{"compound": "CoCp(CO)2 adsorbed on bare bixbyite In2O3(111)", "system": "adsorbed without dissociation, 0.56/nm²", "method": "r2SCAN+rVV10", "deformation energy of the surface [eV]": 0.10, "deformation energy of the adsorbate [eV]": 0.08, "interaction energy of the deformed adsorbate and surface [eV]": -1.49, "nonlocal dispersion term of the adsorption energy [eV]": -0.53}
{"compound": "monolayer boron phosphide on a polar monolayer of α-In2Se3-type Ga2S3", "system": "2×2 on √3×√3 cells, rotated by 30°, the polar layer strained to fit", "method": "r2SCAN+rVV10", "remark": "not checked against measurements", "biaxial strain of the α-In2Se3-type Ga2S3 layer [%]": 2.81, "magnitude of the electrostatic potential step across a lone α-In2Se3-type Ga2S3 layer on this lattice [V]": 1.507, "biaxial strain of the boron phosphide layer [%]": 0.00}
{"compound": "Br/Si(100)-(2×1) (two Br per dimer, one on each atom)", "system": "one impact of a neutral 75 eV Ar atom, 0° incidence, targeted 0.1 Å from the highest atom, which is Br, passing 0.10 Å from Br 2.1 Å over the top and 0.70 Å from Si level with the top, 0 K slab, z positive into the surface from the host's highest atom", "method": "r2SCAN molecular dynamics", "remark": "one trajectory, not a mean", "kinetic energy of the projectile (at 25 fs) [eV]": 10.97, "kinetic energy of the projectile (at 33.2 fs) [eV]": 11.54, "kinetic energy of the projectile (at 42.1 fs) [eV]": 11.54}
{"compound": "breaking of the Ge-Si bond in a cluster model of SiGe, Ge(OH)F₂-SiH₃, on reaction with OH⁻ in the aqueous phase", "system": "1 M etchant, 3 more waters treated explicitly, associative channel", "method": "ωB97M-V/C-PCM//B3LYP-D4", "remark": "this method missed its lab check; the change with temperature is unreliable; ωB97M-V's barriers for Ge and SiGe are far above those from measured etch rates", "log10 of the Eyring rate per bond in s⁻¹ (80 °C, 1 mol/L of etchant)": -8.7}
{"compound": "m-HfO₂", "system": "complex of tin incorporated on the hafnium sublattice and lithium in an interstitial position, charge -1, atom: Sn with 7 O at 2.07 to 2.66 Å and 1 Li at 2.65 Å, part of the defect", "method": "r2SCAN ΔSCF", "remark": "such values missed their lab check, which had only other elements", "core-level Sn 3d binding-energy shift (relative to Sn on Hf's site at charge 0) [eV]": -2.15, "initial-state part of the Sn 3d shift (relative to Sn on Hf's site at charge 0) [eV]": -1.97, "final-state (screening) part of the Sn 3d shift (relative to Sn on Hf's site at charge 0) [eV]": -0.18}
{"compound": "cubic O₃Y₂", "space_group": "Ia-3", "system": "complex of nitrogen incorporated on the oxygen sublattice and an yttrium vacancy, charge +1, spin 1/2, on the Y site with 6 O at a mean 2.28 Å, about C1 symmetry, nucleus: O with 4 Y at 2.23 to 2.33 Å, 3.14 Å from the atom with the most spin", "method": "DD-PBE0 on HSE06 geometries", "isotropic ¹⁷O hyperfine coupling a [MHz]": -1.91, "axial ¹⁷O hyperfine coupling b (A∥ = a + 2b) [MHz]": -1.13, "quadrupole coupling eQVzz/h of ¹⁷O [MHz]": -0.64, "net spin on the atom (in its Voronoi cell) [electrons]": 0.006}
{"compound": "GaInO₄Zn", "space_group": "P2/m", "system": "complex of lithium incorporated on the zinc sublattice and lithium incorporated on the zinc sublattice, cation-ordered cell, M = 1 μB at charge -1, M = 0 μB at charge -2", "method": "DFT-r2SCAN", "remark": "the pair isn't bound at some charges; the carrier changes its orbital on the way; such barriers missed their lab check, and real ones can be far lower", "classical capture barrier from the configuration-coordinate curves (electron capture at charge -1) [eV]": 0.00}
{"compound": "amorphous indium gallium oxide with an atomic In:Ga ratio of 3:1", "system": "In atom (bonded to 5 O; to 6 O without the defect; 2.45 Å from the defect) at an O vacancy holding one H (charge -1; as H on metal; the missing O was bonded to 3 In and 1 Ga; nearest metals Ga at 1.7 Å, In at 1.9 Å, In at 2.4 Å, In at 2.5 Å and In at 3.6 Å)", "method": "DFT-r2SCAN", "remark": "such values missed their lab check, which had only other elements; a learned potential made the glass; it may ionize in a larger cell; metals trap two of the electrons, and in HSE06 such forms are almost never as stable as charge +1", "quadrupole coupling C_Q of ¹¹⁵In [MHz]": 313, "field-gradient asymmetry η": 0.68}
{"compound": "product complex of the gas-phase protolysis RuCp2 + CH3SH → Ru(CH3S)Cp + CpH", "system": "spin multiplicity 1", "method": "ωB97X-D3(BJ)", "H-C distance (bond that the reaction forms) [Å]": 1.10, "H-C Mayer bond order (bond that the reaction forms)": 0.94}
{"compound": "beta-N₄Si₃", "system": "complex of carbon incorporated on the nitrogen sublattice and a silicon-on-nitrogen antisite, charge -1, spin 1/2, on the N site with 3 Si at a mean 1.73 Å and the N site with 3 Si at a mean 1.73 Å, about C1 symmetry, nucleus: N with 3 Si at 1.71 to 1.75 Å, 1.75 Å from the atom with the most spin", "method": "DD-PBE0 on HSE06 geometries", "remark": "this charge is never the stable one", "isotropic ¹⁴N hyperfine coupling a [MHz]": 44.6, "axial ¹⁴N hyperfine coupling b (A∥ = a + 2b) [MHz]": 2.04, "quadrupole coupling eQVzz/h of ¹⁴N [MHz]": -2.04, "net spin on the atom (in its Voronoi cell) [electrons]": 0.055}
{"compound": "O₃ on the methylcyclopentadienyl-modified Rh(211) slab (initial MeCp surface density 1.7 per nm²)", "system": "1.78 nm² surface supercell", "method": "optB88-vdW//rev-vdW-DF2", "remark": "the same calculation in rev-vdW-DF2 missed its lab check on clean surfaces; an adsorbed state may be short-lived; it may split as it lands; the layer has a lower arrangement that the search missed", "adsorption energy (negative if bound) [eV]": -3.43}
{"compound": "OH-terminated α-cristobalite SiO₂(101) with 4.9 single Si-OH groups per nm²", "system": "band of the C-C stretch of CH2 bonded to two C (mixed with the bend of CH bonded to two C and Ru; one mode per cell) at the reacting site after the step Ru(chd)(CO)3 → Ru(chd)(CO)2* + CO (chd = 1,3-cyclohexadiene), 1.6 nm² supercell", "method": "r2SCAN+rVV10", "remark": "the product may have lower forms", "mean length of the stretching bonds [Å]": 1.527, "Cartesian force constant between the bond's two atoms (along the bond) [eV/Å²]": 17.4, "share of the named motion in the band [%]": 47}
{"compound": "zinc blende AsGa", "space_group": "F-43m", "system": "complex of a gallium-on-arsenic antisite and an arsenic vacancy, charge +2, spin 1/2, about Cs symmetry, nucleus: Ga with 1 Ga at 2.45 Å and 3 As at 2.47 to 2.50 Å, 2.45 Å from the atom with the most spin", "method": "r2SCAN on HSE06 geometries", "remark": "probably depends on the cell's size", "net spin on the atom (in its Voronoi cell) [electrons]": 0.002}
{"compound": "Co diffusion along the Rh(111)/β-Si₃N₄(0001) coincidence interface", "system": "commensurate 25:3 interface supercell, rotated 30°, Si₃N₄ strained 2%/2%", "method": "DFT-PBEsol", "remark": "the same calculation in r2SCAN missed its lab check; an idealized interface", "migration barrier of the pair of substitutional Co and a vacancy on Rh sites (along [-101]) [eV]": 2.10, "migration barrier of the pair of substitutional Co and a vacancy on Rh sites (along [1-21]) [eV]": 2.10, "migration barrier of the Co interstitial or interstitialcy (along [-101]) [eV]": 1.75, "migration barrier of the Co interstitial or interstitialcy (along [1-21]) [eV]": 1.75}
{"compound": "Pt(110)/Hf₀.₅Zr₀.₅O₂(100)/Pt(110) heterostructure in short circuit with Hf₀.₅Zr₀.₅O₂ in the P42/nmc phase", "system": "8 cation planes thick, ordered alloy, clamped to the polar phase's lattice, pseudocubic indices, fourfold axis in the plane along the polar phase's long axis, fcc Pt strained to fit the film, abrupt single-domain model", "method": "r2SCAN+rVV10", "remark": "not checked against measurements", "lower principal strain of the electrode to fit the film (positive if tensile) [%]": -5.7, "higher principal strain of the electrode to fit the film (positive if tensile) [%]": -4.0}
{"compound": "N on Si's site near the interface of pseudomorphic Si0.75Ge0.25 on Si(001)", "system": "7.9 angstroms inside the Si₀.₇₅Ge₀.₂₅ from interface 1, at a site with 1 Ge and 3 Si bonds", "method": "DFT-HSE06", "remark": "one site in one model; this method missed its lab check", "transition level above valence band of Si0.75Ge0.25 (+1/0) [eV]": 0.16, "transition level below conduction band of Si0.75Ge0.25 (+1/0) [eV]": 0.75, "transition level above valence band of Si (+1/0) [eV]": 0.42, "transition level below conduction band of Si (+1/0) [eV]": 0.71, "transition level above valence band of Si0.75Ge0.25 (0/-1) [eV]": 0.58, "transition level below conduction band of Si0.75Ge0.25 (0/-1) [eV]": 0.34}